{"formula": "K2RbCsO4", "sg": "No. 5", "xc": "SCAN+rVV10", "electron band mass [m_0]": 0.96}
{"formula": "Sr2AlNbO6", "sg": "Fm-3m", "case": "+1.5% uniaxial strain along [111]", "xc": "r2SCAN+D3(BJ)+SOC", "theoretical E_g [eV]": 3.42}
{"formula": "SrSb2SnO6", "sg": "No. 146", "case": "uniaxially strained by +4.5% along [0001]", "xc": "r2SCAN meta-GGA", "remark": "doubtful; without LO-TO splitting", "ω_max(Γ) [cm⁻¹]": 701}
{"formula": "Ga2TaSbO8", "sg": "Cmmm", "xc": "GGA-PBEsol", "bulk modulus K [GPa]": 204}